DFT results

## Cs2Ge2S5 (C2/c)
r2SCAN+rVV10 shifted to the HSE06 gap results
static index of refraction (electronic only): 2.04
electronic contribution to the dielectric constant: 4.17
refractive index n (λ = 589 nm): 2.12
Δn (long-wavelength limit): 0.018
birefringence value (Δn) at λ = 589 nm: 0.022
ν_d: 18

## tetragonal PtFe2Mn (I4/mmm)
DFT (r2SCAN) results
remark: metallic, and in good metals electrons carry most of the heat
Pugh's ductility index (B/G): 1.92
longitudinal elastic wave velocity (v_l): 4.91 km s⁻¹
transverse elastic wave velocity v_t: 2.72 km s⁻¹
average sound speed v_avg: 3.03 km s⁻¹
Debye temperature: 380 K
amorphous limit of the lattice thermal conductivity: 1.0 W/m·K

## monoclinic Y3CaAs4 (P2/c)
r2SCAN+rVV10 results
atomic volume: 24.9 A^3/atom

## monoclinic Ti4Zr2C3As3 (C2/c)
DFT (r2SCAN) results
formation energy from the elements: -1.02 eV atom⁻¹

## orthorhombic MnYCsS3 (Cmcm)
DFT (r2SCAN) results
average on-site plus induced spin moment μ_s per Mn: 4.89 Bohr magnetons

## orthorhombic Ga5Ca (Immm)
DFT (r2SCAN) results
unscreened free-carrier plasma energy ħω_p: 6.33 eV
smallest principal Drude plasma energy ħω_p: 5.21 eV
lowest plasmon excitation energy: 13.24 eV
−ε_1/ε_2 at 633 nm: 0.71
solar absorptance at zero transmittance: 26 %
luminous transmittance T_lum for a 10 nm thin film: 12 %

## hexagonal ordered Ba0.5Sr0.5GaGe (P6_3/mmc)
DFT (r2SCAN) results
formation energy from the elements: -0.64 eV atom⁻¹

## cubic SnRh3H (Pm-3m)
DFT (r2SCAN) results
Rh 4d orbital occupancy per atom: 8.3
Rh 4d-band center vs. E_F (occupied states): -2.49 eV
Sn 5s orbital occupancy per atom: 1.3
Sn 5s-band center vs. E_F (occupied states): -7.97 eV
Sn 5p orbital occupancy per atom: 2.5
Sn 5p-band center vs. E_F (occupied states): -4.19 eV

## FeCmO3 (Pnma)
r2SCAN+U results
maximum local spin magnetic moment μ_spin within a sphere: 6.37 Bohr magnetons
avg. spin splitting (VBM − 1 eV to VBM): 0.013 eV
average spin splitting in the lowest 1 eV of unoccupied states: 0.006 eV
energy by which the best altermagnetic configuration is favored over the best non-altermagnetic one: 3.0 meV per magnetic atom

## rhombohedral Ga7Cu2Sr3 (R-3m)
DFT (r2SCAN) results
EFG V_zz (Cu): -0.58 ×10²¹ V/m²
asymmetry parameter of the electric field gradient at Cu: 0.00
magnitude of C_Q(Cu): 3.09 MHz
highest nuclear quadrupole resonance frequency of copper: 1.55 MHz

## Mg2Nb2O7 (C2/m)
DFT (r2SCAN) results
magnitude of C_Q(Nb): 27.0 MHz
highest nuclear quadrupole resonance frequency of niobium: 4.13 MHz

## triclinic C10H13O11Pr (P-1)
r2SCAN+rVV10 results
effective mass of electrons at an angle of 15° to [011]: 1.6 m_0
effective mass of electrons at an angle of 11° to [01−1]: 2.2 m_0
CB effective mass m_e* at 8° from the a* direction: 12 m_0

## hexagonal FrAs4O6Br (P6/mmm)
r2SCAN+rVV10 results
magnitude of C_Q(Br): 3.17 MHz
highest nuclear quadrupole resonance frequency of bromine: 1.58 MHz

## Hf3Cu2Zn4 (C2/m)
DFT (r2SCAN) results
average Hf Bader charge: 1.42 e
average Cu Bader charge: -0.85 e
average Zn Bader charge: -0.64 e

## rhombohedral MnS2O8 (R3)
r2SCAN+U results
elastic constant C11: 104 GPa
elastic constant C12: 13.8 GPa
elastic constant C13: 32.1 GPa
elastic constant C33: 87.4 GPa
elastic constant C44: 38.7 GPa
elastic constant C14: -8.4 GPa

## orthorhombic Dy2SrO4 (Pnma)
hybrid DFT (HSE06) results
remark: 4f levels left out
computed smallest direct band-gap energy E_g,dir: 5.23 eV

## monoclinic SnAgLa2 (P2_1/m)
DFT (r2SCAN) results
G-modulus: 24.6 GPa
modulus of elasticity in tension: 63.9 GPa
Poisson's ratio: 0.30
theoretical density: 6.77 g/cc
K: 52.8 GPa
universal anisotropy: 0.48

## orthorhombic ZnK2Cl4 (Pnma)
r2SCAN+rVV10 results
K 3p orbital occupancy per atom: 6.0
K 3p-band center vs. VBM (occupied states): -11.50 eV
Zn 3d orbital occupancy per atom: 10
Zn 3d-band center vs. VBM (occupied states): -4.85 eV
Cl 3p orbital occupancy per atom: 5.7
Cl 3p-band center vs. VBM (occupied states): -1.22 eV

## hexagonal Mn6HfSi6 (P6/mmm)
DFT (r2SCAN) results
EFG V_zz (Hf): -2.32 ×10²¹ V/m²
asymmetry parameter of the electric field gradient at Hf: 0.00
magnitude of C_Q(Hf): 189 MHz
highest nuclear quadrupole resonance frequency of hafnium: 40.5 MHz
EFG V_zz (Mn): -6.20 ×10²¹ V/m²
asymmetry parameter of the electric field gradient at Mn: 0.35

## cubic GdLiRb2Br6 (Fm-3m)
hybrid DFT (HSE06) results
computed smallest direct band-gap energy E_g,dir: 5.09 eV

## monoclinic OsSrO3 (C2/m)
DFT (r2SCAN) results
average on-site plus induced spin moment μ_s per Os: 0.99 Bohr magnetons

## rhombohedral CoZnLa2O6 (R-3)
r2SCAN+U shifted to the HSE06 gap results
computed E_onset − E_g: 0.03 eV
photon energy hν at the 10 per micron onset of direct absorption: 2.88 eV
linear absorption coefficient (direct transitions, 589 nm): 0.00 per μm
ideal PCE at 0.5 μm absorber thickness (direct transitions only): 10.5 %

## V2NiRu (P4/mmm)
DFT (r2SCAN) results
first-neighbor distance r(V–Ni): 2.58 Å
first-neighbor distance r(V–Ru): 2.58 Å

## MnLu2Se4 spinel
r2SCAN+rVV10 results
atomic volume: 26.1 A^3/atom